crystal & symmetry & theory & volume [Å3/atom] \\
\hline
SrAuGe3 & I4mm & DFT-r2SCAN & 21.7 \\
LuInIr2S6 & R3 & DFT-r2SCAN & 19.6 \\
FeZr₂P₂ & P2₁/m & r²SCAN+rVV10 & 16.4 \\
Pd₃I₄Cl₂ & I4₁22 & DFT-PBE & 83.0 \\
NaH2Cl & P63/mmc & DFT-r2SCAN & 14.8 \\
PdTlSb₂O₈ & Immm & DFT-HSE06 & 12.4 \\
ZnK₂SiTe₄ & I4̄ & DFT-r2SCAN & 35.4 \\
RhTa₃B₄ & Pmmm & DFT-PBE & 10.9 \\